Simulation summary

## monoclinic NbTaZrN3 (C2/m)
DFT-PBE results
formation energy: -1.23 eV/atom

## hexagonal NbHfCN (P-6m2)
PET-MAD-S 1.6 (machine-learned potential) results
formation energy: -1.08 eV/atom